| crystal | space group | case | functional | result |
|---|---|---|---|---|
| C3Ge5Pb4Si4 | #44 | - | DFT-LDA | calculated band gap 0.00 eV |
| B3Ir | #194 | neutral B vacancy (6-fold site), 32-atom host supercell | DFT (PBEsol) | density of states within about 0.4 eV of the Fermi level 0.378 states/eV per atom |
| (100)-oriented N2TiV2W surface | #44 | 5.9 Å thin film | r²SCAN+SOC | work function 3.90 eV |
| Ag2S3 | #43 | Cu-for-Ag substitution, 1 in every 12 substituted | r²SCAN+SOC | substitution energy -0.21 eV |